DFT results

| compound | space group | system | functional | remark | result |
|---|---|---|---|---|---|
| interstitial H in amorphous InGaZnO4 | - | 168-atom sample no. 7, Fermi level at the conduction band minimum, against ½H2 | DD-PBE0 | a learned potential made the glass; the activation energy is too high, to judge by measurements | formation plus migration energy for long-range diffusion, from the lowest-energy site, charge state +1 0.57 eV |
| amorphous multicomponent oxide with In, Ga and Zn cations in a mole ratio of 5:1:6 | - | O atom (bonded to 1 In, 1 Ga and 1 Zn; 3.81 Å from the defect) at interstitial H (charge -1; as a hydroxyl; nearest metals Zn at 2.4 Å, Zn at 2.5 Å, In at 2.7 Å, Zn at 2.9 Å and Zn at 3.3 Å) | r2SCAN meta-GGA | such values missed their lab check; a learned potential made the glass; it may ionize in a larger cell; metals trap two of the electrons, and in HSE06 such forms are almost never as stable as charge +1; the sign means little, as η is near 1 | ¹⁷O C_Q 3.42 MHz; EFG tensor asymmetry 0.98 |
| gas-phase dissociative ionization e⁻ + ZnMe(SH) → ZnMe + SH⁺ + 2 e⁻ | - | - | r2SCAN-D4//ωB97X-D3(BJ) | not checked against measurements | minimum energy thermochemically required for the reaction at 0 K 14.01 eV |
| α-cristobalite SiO$_2$(101) slab with single (Q3) silanols at a coverage of 4.9 nm⁻² | - | C atom (in a molecule with no bond to the surface; bonded to 3 H and C; one of 3 alike) of intact adsorbed (2,4-dimethylpentadienyl)(ethylcyclopentadienyl)ruthenium, coverage 0.61 per nm² | PBEsol ΔSCF on r2SCAN+rVV10 geometries | its lab check passed, but had no case like this | E$_B$(C 1s) (adsorbate-free surface E$_{vac}$ = 0, calibrated to one experimental line) 290.18 eV |
| amorphous multicomponent oxide with In, Ga and Zn cations in a mole ratio of 1:4:1 | - | In atom (bonded to 5 O at 2.02 to 2.56 Å), defect-free, quenched sample 1 | HSE06 on r2SCAN geometries | such values missed their lab check, which had only other elements; a learned potential made the glass | indium-115 quadrupolar coupling C_Q 305 MHz |
| HfO$_2$(-111) (monoclinic phase, bare surface) | - | etch step HBr(g) → Br (on 1 Hf) + H (on 1 O) (HBr splitting its H-Br bond, starting over Hf and O), 1.31 nm² cell | RPBE//r2SCAN+rVV10 | not checked against measurements | reaction energy from the separated reactants to the product -1.31 eV |
| cobalt | P6$_3$/mmc, #194 | argon solute on a cobalt site at an edge ⟨a⟩ dislocation on the basal plane, Burgers vector 1/3⟨11-20⟩, line along ⟨1-100⟩, glide plane (0001), one defect per 8.7 Å of line | RPBE | - | d$_{NN}$(Ar) in the bulk 2.63 Å; q_Löwdin(Ar), bulk 0.28 e; Hirshfeld μ(Ar), bulk site 0.05 μB |
| the bcc W(110) / Rh2Si-terminated MnP-type RhSi(101) junction | - | listed from the bottom up, matched at 11:3 surface cells, strained by up to 2.2%, each crystal's close-packed rows turned from the last one's by 4° | RPBE | the same calculation in r2SCAN missed its lab check; an idealized interface | work of adhesion of RhSi on W 3.28 J m⁻² |